Simulation summary

TASK on r2SCAN+rVV10 geometries gives 2H-MoTe2 (P63/mmc) with Br on 2.08% of the Te sites (5.4×10²⁰ cm⁻³) (bulk layered crystal, periodic array of neutral dopants, at the undoped r2SCAN+rVV10 lattice, site symmetry m, no spin-orbit coupling) (remark: not checked against measurements; another form is close in energy, and other methods may prefer it) a separation of the K conduction valley above the conduction band edge in the pristine host of 0.027 eV, a shift on doping of the K conduction valley relative to the conduction band minimum of 0.001 eV, an Ev − Ev,K (undoped host) of 0.038 eV and a doping-induced change in the energy separation between the valence band maximum and the valence valley at K of -0.013 eV.
TASK on r2SCAN+rVV10 geometries gives 2H-phase MoTe2 (P63/mmc) with 2.08% N-for-Te substitution (dopant concentration 5.4×10²⁰ cm⁻³) (neutral dopants periodically arranged in the layered bulk, cell fixed to the undoped r2SCAN+rVV10 one, spin-orbit interaction omitted) (remark: not checked against measurements; its carriers are neither clearly free nor bound) a separation of the K conduction valley above the conduction band edge in the pristine host of 0.027 eV, a shift on doping of the K conduction valley relative to the conduction band minimum of -0.106 eV and an Ev − Ev,K (undoped host) of 0.040 eV.
r2SCAN on r2SCAN+rVV10 geometries gives 2H-MoS2 (P63/mmc) with W on 4.17% of the Mo sites (7.7×10²⁰ cm⁻³) (bulk layered crystal, periodic array of neutral dopants, at the undoped r2SCAN+rVV10 lattice, no spin-orbit coupling) (remark: not checked against measurements) a separation of the K conduction valley above the conduction band edge in the pristine host of 0.064 eV and a shift on doping of the K conduction valley relative to the conduction band minimum of 0.008 eV.